Simulation summary

formula; case; functional; remark; isotropic part of the ¹³⁹La hyperfine tensor [MHz]; anisotropic HF constant b of ¹³⁹La (defined by A∥ = a + 2b) [MHz]
A-type La2O3; N–vacancy complex (NO–VLa), charge -3, spin 1/2, on the O site with 6 La at a mean 2.73 Å, about C1 symmetry, nucleus: La with 6 O at 2.38 to 2.75 Å and 1 N at 2.74 Å, 2.74 Å from the atom with the most spin, mean of 2 alike; r²SCAN on HSE06 geometries; the isotropic part lacks core polarization; -17.1; 1.82